DFT results

At the HSE06 hybrid DFT level, delafossite LaCuO2 (space group R-3m) (+2.4% biaxial strain in the (0001) plane) shows a lowest optical phonon at the zone centre (negative if imaginary) of 110.0 cm⁻¹.
Experimentally, Si (Fd-3m) has a Poisson's ratio of 0.279, a longitudinal speed of sound of 9101 m/s and a transverse speed of sound of 5.4 km/s. Experimentally, Si (phase not stated) has a Debye temperature of 645 K (low temperature limit). At the DFT (PBEsol) level, hexagonal diamond Si (space group P6_3/mmc) shows an elastic constant C44 of 47.19 GPa, a Poisson's ratio (Hill average) of 0.234, a longitudinal speed of sound in a polycrystal of 8.670 km/s, a transverse speed of sound in a polycrystal of 5.109 km/s and an elastic Debye temperature of 620.5 K.
At the DFT (PBEsol) level, Cu2ZnSiS4 (space group Pc) (+1.5% biaxial strain in (001), no Poisson relaxation) shows a static permittivity of 9.9.
According to HSE06 hybrid DFT, Sc3CoNi2 (space group P4/mmm) has a density of states within about 0.4 eV of the Fermi level of 0.394 states/eV per atom, a spin polarisation near the Fermi level of 35.40 % and a largest spin moment on one atom of 1.569 μB.
At the HSE06 hybrid DFT level, GeSn6C (space group P3m1) shows a volume of 28.4 Å³/atom.
According to r2SCAN meta-GGA, Cs4AgI3 (space group Cmmm) (at 4 GPa) (remark: without LO-TO splitting) has a top optical phonon of 118 cm-1.
According to DFT (PBEsol), YLuO2H2 (space group P-4m2) has an energy of formation of -2.33 eV/atom.
According to HSE06 hybrid DFT, K2PtC2 (space group P-3m1) has a computed smallest direct gap of 1.700 eV.
According to PET-OMAD-S (machine-learned potential), MgPb3Sn2Se6 (space group P3m1) (+3.6% shear, axes [11-20] and [1-100]) has a lowest optical phonon at the zone centre (negative if imaginary) of 27.09 cm⁻¹.
At the HSE06 hybrid DFT level, Al3GaS4Te2 (space group Cm) shows a volume of 26.0 Å³/atom.
At the PET-OMat-S (machine-learned potential) level, InAl3P2Sb2 (space group R3m) shows a lowest optical phonon at the zone centre (negative if imaginary) of 40.28 cm⁻¹.
At the HISS+SOC level, SnSiC (space group Cm) shows a density of states within about 0.2 eV of the Fermi level of 0.210 states/eV per atom.
At the DFT (PBEsol) level, Ba2RhTaO6 (space group Fm-3m) (remark: without LO-TO splitting) shows a top optical phonon of 802 cm-1.
According to HSE06 hybrid DFT, ZrSc3Au4 (space group I4mm) has a density of states within about 0.4 eV of the Fermi level of 0.773 states/eV per atom and a highest zone-centre vibration of the computed cell of 225.8 cm⁻¹.
According to LDA (VWN), ScInGaN3 (space group P3m1) (under uniaxial strain of +1.5% in the [0001] direction, other dimensions fixed) has a computed smallest direct gap of 1.522 eV.
At the DFT-LDA level, Ba2RhNbO6 (space group Fm-3m) shows a volume of 12.7 Å³/atom.
At the r2SCAN meta-GGA level, ZrNbVW (space group F-43m) (on the lattice of TiNbVW) shows a phonon-limited resistivity at 300 K of 25.4 μΩ cm.
According to r2SCAN meta-GGA, Li3Lu2ScTe6 (space group P-31m) has a mean electron mass of 0.56 m_e.
According to r2SCAN meta-GGA, ordered PbS0.2Se0.8 (space group I4/mmm) has a mean electron mass of 0.16 m_e.
According to r2SCAN meta-GGA, TlKCl2 (space group R-3m) has a volume of 32.2 Å³/atom.
According to DFT (PBEsol), WP2 (space group Cmc21) (-1% biaxial strain in the (100) plane) has a lowest optical phonon at the zone centre (negative if imaginary) of 167.2 cm⁻¹.
At the r2SCAN meta-GGA level, Pt4AgTi3Cu2 (space group Pmmm) (remark: doubtful: the cell and its end members may not have kept one structure) shows an energy of mixing from Pt4AgCu5 and Pt4AgTi5 in the Pmmm structure of -102.0 meV/atom.
At the r2SCAN+SOC level, ordered Ba1.5Sr1.5Zn (space group Immm) shows an energy of formation of -0.09 eV/atom.
At the PET-OMat-S (machine-learned potential) level, Pb7SnTe8 (space group P4/mmm) (remark: without LO-TO splitting) shows a top optical phonon of 100 cm-1.
At the TPSS level, Mg4Sb2O (space group I4/mmm) (remark: doubtful: the gap is so narrow that the bands may be inverted) shows a mean electron mass of 0.24 m_e.
At the r2SCAN-L level, Ca2PtGaO6 (space group R-3) shows a density of states within about 0.2 eV of the Fermi level of 0.538 states/eV per atom.
At the DFT (PBEsol) level, Ga2Y2BN5 (space group Imm2) shows a lowest optical phonon at the zone centre (negative if imaginary) of -554.8 cm⁻¹.
According to DFT (PBEsol), CaRh2 (space group Fd-3m) has an energy of formation of -0.37 eV/atom.
At the DFT (PBEsol) level, Zr3Sc2Zn (space group P4/mmm) shows a density of states within about 0.2 eV of the Fermi level of 1.131 states/eV per atom, a shear modulus (Hill average) of 35.39 GPa, a Young's modulus (Hill average) of 93.05 GPa, an elastic constant C11 of 126.3 GPa, an elastic constant C12 of 50.74 GPa and an elastic constant C13 of 72.21 GPa.
According to r2SCAN meta-GGA, In3TePS (space group P3m1) has a phonon-limited resistivity at 300 K of 26.1 μΩ cm.
Experimentally, Sb2Se3 (orthorhombic, Pnma) has a formation enthalpy of -127 kJ/mol. According to PBEsol+D3(BJ), Sb2Se3 (space group P2_1/m) (remark: doubtful: it includes the strain energy of another functional's geometry) has an energy of formation of -0.15 eV/atom.
At the MGGAC level, Sc2AlN3 (space group P-3m1) (biaxial ε_∥ = +0.8%, (0001) plane) shows a computed band gap of 1.03 eV.